G₀W₀@r2SCAN gives a-Ga-Zn-O with an Ga:Zn atomic ratio of 1:5 (remark: a learned potential made the glass; larger cells give narrower gaps) a theoretical energy gap including band-tail states of 3.00 eV.
collision-limit rate theory on ωB97M-V//ωB97X-D3(BJ) predicts that the gas-phase ligand exchange TiF4 + Al(CH3)2Cl → TiClF3 + Al(CH3)2F (remark: not checked against measurements; no saddle was found, and the real rate may be far lower) has a log₁₀ of the upper-bound fraction of reactive collisions at 100 °C (infinite-pressure limit) of -0.4, a log₁₀ of the upper-bound fraction of reactive collisions at 200 °C (infinite-pressure limit) of -0.3, a log₁₀ of the upper-bound fraction of reactive collisions at 300 °C (infinite-pressure limit) of -0.2 and a log₁₀ of the upper-bound fraction of reactive collisions at 400 °C (infinite-pressure limit) of -0.2.